First-principles data

Q: What does DFT-r2SCAN give for an O atom (bonded to 2 In and 2 Zn; 3.78 Å from the defect) at interstitial H (charge -1; as H on metal; nearest metals In at 1.8 Å, Zn at 2.0 Å, Zn at 2.5 Å, Ga at 3.2 Å and Zn at 3.2 Å) in InGaZnO4 (amorphous, quench rate = 270 K/ps) (remark: not checked against measurements; a learned potential made the glass; usually not the lowest form at this charge; includes a lasting rearrangement of the glass; without the cell's charged background, about 0.2 eV higher per unit of positive charge; with the core hole its sign may differ)?
A: The initial-state O 1s binding-energy shift (relative to its element's mean in the defect-free film) is -0.54 eV and the initial-state O 1s binding-energy shift (relative to the same atom without the defect) is 0.04 eV.

Task: estimate the r2SCAN+rVV10 result for the reaction Al(NMe2)2* + F* + Ga(NMe2)3(g) → Al(NMe2)3* + GaF(NMe2)2(g) at the added Al atom (originally bonded to 5 F) on α-AlF3(01-12) with one added AlF3 unit (1.92 nm² cell) (remark: not checked against measurements).
Answer: reaction energy of the ligand's uptake 0.59 eV

Q: What does DFT-HSE06 give for interstitial H near the monoclinic HfO2(001)/amorphous SiO2 interface (1.5 Å inside a-SiO2 from interface 1, coordinated by 1 O (q = +1) or by 1 Hf and 1 Si (q = -1)) (remark: one site in one model; the H stays a proton, with its electrons on the stack's own atoms; this method missed its lab check)?
A: The isotropic Hf-177 hyperfine coupling of the atom with the most spin (charge state 0) is -33.6 MHz.

Task: estimate the PBEsol on r2SCAN geometries result for an additional silicon atom in the amorphous Ti42C17N41 matrix (largest-void insertion with ionic relaxation, mean of the per-site values) (remark: not checked against measurements; a learned potential made the glass).
Answer: solution energy (against bulk Si) -0.22 eV

Q: What does LAK on r2SCAN geometries give for a Zn atom (neighbours O at 1.91 and 1.91 Å; nearest metal Zn at 2.61 Å; 2.23 Å from the defect) with the most spin in its sphere at an O vacancy holding one H (charge 0; as H on metal; the missing O was bonded to 4 Zn; nearest metals Zn at 1.7 Å, Zn at 2.1 Å, Zn at 2.2 Å, Zn at 2.7 Å and Ga at 3.2 Å) in amorphous Ga-Zn oxide (Ga:Zn = 1:5) (remark: not checked against measurements; a learned potential made the glass; it may ionize in a larger cell; the isotropic part lacks core polarization; this form is never the stable one in HSE06)?
A: The isotropic ⁶⁷Zn hyperfine coupling is 532 MHz, the principal ⁶⁷Zn hyperfine value (smallest in size) is 523 MHz, the principal ⁶⁷Zn hyperfine value (middle in size) is 525 MHz and the principal ⁶⁷Zn hyperfine value (largest in size) is 548 MHz.

Q: What does optB88-vdW//r2SCAN+rVV10 give for an inhibitor layer of pivalic acid (bound by tBuCOOH → C5H9O2* + ½ H2) on clean (0001) surface of ruthenium (cell footprint 1.57 nm²) (remark: r2SCAN+rVV10 missed its lab check on layers' densities and losses)?
A: The reaction energy per added molecule (from 3.8 to 4.4 per nm²) is 0.14 eV.

Task: estimate the ωB97X-D3(BJ) result for gaseous ZnCl(acac)⁻ (doublet, anion of: (acetylacetonato)chlorozinc).
Answer: Zn-Cl distance 2.194 Å, Zn-O distance (center to ligand) 1.885 Å, Cl-Zn-O angle 127 degrees and O-Zn-O angle 107 degrees

Q: What does PBE0-D3(BJ) give for the gas-phase reaction Hf(OMe)4(OH2) → Hf(OMe)4 + H2O?
A: The Hf-O distance to the leaving ligand in the reactant is 2.408 Å, the total Wiberg-Mayer bond order to the leaving ligand is 0.24, the relaxed force constant of the bond that breaks is 52 N/m, the Bader charge on the leaving ligand in the reactant is 0.03 e and the electronic dissociation energy to unrelaxed fragments is 78 kJ/mol.

Q: What does r2SCAN+rVV10 give for the reaction N-H* + MoO2Cl2 → N-MoO2Cl* + HCl at a full inhibitor layer of benzenethiol (bound by PhSH + NH2* → C6H5S* + NH3; 3.4 per nm²) on a-Si3N4 with 4.3 NH2/nm² and 4.3 NH/nm² (cell footprint 1.16 nm²) (remark: not checked against measurements; its edge-sharing tetrahedra may be unusually reactive; one patch of a glass that a learned potential made; the slab has a lower form)?
A: The transition-state energy (relative to the separated reactants) is 0.79 eV, the activation barrier (from the adsorbed state) is 1.41 eV, the reaction energy (from the separated reactants to the adsorbed products) is 0.35 eV and the reaction energy (from the separated reactants to the separated products) is 0.70 eV.

Task: estimate the optB88-vdW//r2SCAN+rVV10 result for the reaction OH* + FC6H4NH2 → C6H5FN* + H2O on a-SiO2 slab with 4.1 surface OH per nm² (cell footprint 1.45 nm²) (remark: not checked against measurements; one patch of a glass that a learned potential made; the slab has a lower form).
Answer: reaction energy (from the separated reactants to the adsorbed products) -0.57 eV, reaction energy (from the separated reactants to the separated products) -0.06 eV and desorption energy of the gaseous product 0.51 eV

Q: What does rev-vdW-DF2 give for the surface reaction Al(CH3)(ads) + H(ads) → Al(ads) + CH4(ads) on Cu(111) (remark: this method puts whole depositions too far uphill)?
A: The reaction energy (each species adsorbed separately) is 0.41 eV.

Q: What does DFT-r2SCAN give for the Σ75 (7-51)[11-2] symmetric tilt grain boundary in CsCl-type RhAl?
A: The radius of the largest interstitial hole, to the nearest nucleus is 2.24 Å.

Q: What does rev-vdW-DF2 give for gaseous Ir(C6H10)(C5H5) (C6H10 has SMILES C=C(C)C(=C)C) (from the crystal with space group P21/c, 4 formula units per primitive cell, hypothetical packing copied from the Co analogue)?
A: The dipole moment is 1.17 D, the lowest harmonic wavenumber is 26 cm-1 and the mean Ir-C bond length is 2.191 Å.

Q: What does PBEsol on r2SCAN+rVV10 geometries give for the 4-cation-layer unsupported (101) slab of anatase TiO2 (space group I41/amd) (bare surfaces) (remark: not checked against measurements; these methods wrongly put other TiO2 phases below rutile)?
A: The energy relative to the bulk rutile (P42/mnm) phase is 113.0 meV per cation and the energy of the crystal that it was cut from relative to the bulk rutile (P42/mnm) phase is -63.4 meV per cation.

Q: What does r2SCAN-D4//ωB97X-D3(BJ) give for the gas-phase ion-pair formation e⁻ + SnH2(OH) → SnH2⁺ (as loosely held pieces) + OH⁻ + e⁻ (remark: not checked against measurements)?
A: The thermochemical threshold energy at 0 K is 9.05 eV.

Task: estimate the transition-state theory on rev-vdW-DF2//r2SCAN+rVV10 result for the reaction Mo(CO)6 → Mo(CO)5* + CO* at a full inhibitor layer of pivalic acid (bound by tBuCOOH → C5H9O* + O* + ½ H2; 2.6 per nm²) on clean (110) surface of molybdenum (10 Pa gas pressure, 1.54 nm² cell) (remark: not checked against measurements; with estimated vibrations).
Answer: log10 of the rate constant of the reaction from the adsorbed state in s⁻¹ (250 °C) -15.9